Computed values

When Y3SnN2 (P6_3/mmc) is calculated with DFT (r2SCAN), the formation enthalpy is -1.54 eV per atom.
When CdAl4As4Se (Imm2) is calculated with DFT (r2SCAN), the formation enthalpy is -0.64 eV per atom.
We ran DFT (r2SCAN) on Co5Ni7 (Cmmm) and found that its formation enthalpy is 0.00 eV per atom.
We ran r2SCAN+rVV10 on Rh2Pt7 (P-31m) and found that its formation enthalpy is -0.01 eV per atom.
We ran DFT (r2SCAN) on Pt5ZnAs (P4/mmm) and found that its formation enthalpy is -0.36 eV per atom.
When Ti4Ir3 (I4/mmm) is calculated with DFT (r2SCAN), the formation enthalpy is -0.83 eV per atom.
We ran DFT (r2SCAN) on MgZn4S5 (Cmc2_1) and found that its formation enthalpy is -1.11 eV per atom.
When Mn(SeO3)2 (P2_1/c) is calculated with r2SCAN+U, the formation enthalpy is -1.21 eV per atom.
We ran DFT (r2SCAN) on Ca5Ag2Bi (I4/mcm) and found that its formation enthalpy is -0.49 eV per atom.
When HgCdTe2 (R3m) is calculated with HSE06+D3, the formation enthalpy is -0.33 eV per atom.
When La2O (P4/mmm) is calculated with rev-vdW-DF2, the formation enthalpy is -1.99 eV per atom.
We ran DFT (r2SCAN) on Ta2Ni3Si Laves phase and found that its formation enthalpy is -0.51 eV per atom.
We ran r2SCAN+rVV10 on Cd2TeS (R3m) and found that its formation enthalpy is -0.60 eV per atom.
We ran DFT (r2SCAN) on MgInCrS4 (Imma) and found that its formation enthalpy is -1.12 eV per atom.
When Zr2MoIn (Fm-3m) is calculated with DFT (r2SCAN), the formation enthalpy is -0.19 eV per atom.
We ran DFT-PBEsol on Mg2Ir6B (Fm-3m) and found that its formation enthalpy is -0.23 eV per atom.
When Ni2Si(P2O7)2 (C2/c) is calculated with r2SCAN+U, the formation enthalpy is -2.35 eV per atom.
We ran r2SCANh on Zn5TeSe4 (I-4m2) and found that its formation enthalpy is -0.83 eV per atom.
We ran r2SCAN+rVV10 on double perovskite Cs2NaScCl6 (Fm-3m) and found that its formation enthalpy is -2.48 eV per atom.
When CuMoO4-III (P-1) is calculated with DFT (r2SCAN), the formation enthalpy is -1.65 eV per atom. When it is measured, the formation enthalpy is -226.6 kcal/mol.
We ran DFT-PBEsol on Ti3GaO (Pm-3m) and found that its formation enthalpy is -1.32 eV per atom.
We ran DFT (r2SCAN) on AgGaGeS4 (I-4) and found that its formation enthalpy is -0.54 eV per atom.
We ran r2SCAN+rVV10 on In7Te (Fm-3m) and found that its formation enthalpy is -0.02 eV per atom.
When HgNiO2 (R-3m) is calculated with DFT (r2SCAN), the formation enthalpy is -0.78 eV per atom.